Within vdW-DF3-opt2, Ge3SeTe2 (P3m1, No. 156) is found to have a ΔEf of -0.16 eV per atom.
SnGeSe2 (P2_1/m, No. 11) was studied in r2SCAN0, where its calculated energy band gap equals 1.70 eV.
Within HSE12s, TaNb2WC4 (R3m, No. 160) is found to have a mean atomic volume of 10.8 A^3/atom.
Within SevenNet-l3i5 (machine-learned potential), Ru3IrNiAl5 (P4mm, No. 99) (remark: without LO-TO splitting) is found to have a highest Γ-point phonon frequency of 365 cm⁻¹.
Experiment gives Xe (solid, Fm-3m) a band gap of 9.33 eV. Within DD-r2SCANH, xenon (Xe) (P6_3/mmc, No. 194) is found to have a calculated min. direct gap of 10.01 eV.
Zr2TiHfS8 (P-3m1, No. 164) was studied in HSE06, where its calculated energy band gap equals 1.20 eV.
In6WO12 (R-3, No. 148) ((10-10) in-plane biaxial strain of +2.4%, no out-of-plane cell relaxation) was studied in DD-RSH-CAM, where its calculated energy band gap equals 3.87 eV.
Within r2SCAN, NaAgTlPO4 (I-4, No. 82) is found to have a directional harmonic mean hole mass ⟨1/mh*⟩⁻¹ of 2.036 m0.
Nb4CuTe8 (F-43m) was studied in PBEsol, where its mean atomic volume equals 25.4 A^3/atom.
Th2ZrO6 (P-3m1, No. 164) was studied in PBEsol, where its B0 equals 211 GPa.
SnNi5 (P-62m, No. 189) was studied in r2SCAN (remark: doubtful), where its ΔEf equals -0.03 eV per atom.
Cd3SnPb2As3Sb3 (Cm, No. 8) was studied in PBEsol, where its θD from the mean sound velocity equals 157.9 K.